DFT results

We ran r²SCAN on the point defect V_Al⁰ (6-fold site) in trigonal Ir₂Cu₃Al₃ (space group P3m1) (32-atom supercell) and found that its electronic DOS in a window of about ±0.4 eV centered on the Fermi energy is 0.339 states/eV per atom. We ran PBEsol+D4 on orthorhombic UAu₂Al₂ (space group Cmme) (remark: not the ground state) and found that its electronic DOS in a window of about ±0.4 eV centered on the Fermi energy is 1.668 states/eV per atom, its spin polarization around the Fermi energy is 67.43 % and its highest spin magnetic moment among all atomic sites is 2.191 μ_B.